Simulation summary

Q: What does GFN1-xTB (tight binding) give for CoNi7Si4 in P-3m1 (at 20 GPa)?
A: The mean atomic volume is 10.3 Å³ per atom.

Task: estimate the HSE06+D3(BJ)-ATM result for akimotoite (MgSiO<sub>3</sub>) (+3% biaxial strain in the (0001) plane, other dimensions held).
Answer: calculated direct gap E<sub>g</sub>,dir 7.086 eV
Experiment gives unstrained MgSiO3 (enstatite, Pbca) a band gap of 8.8 eV (300 K, normal-incidence specular reflectance).